Q: What does r2SCAN+rVV10 give for MoCl5 adsorbed on a full inhibitor layer of butanoic acid (bound by nPrCOOH → C4H7O* + O* + ½ H2; 4.0 per nm²), less one molecule per cell, on bare (110) face of tungsten (1.48 nm² periodic slab model)?
A: The shortest distance from the molecule's Mo to the surface's W is 2.92 Å.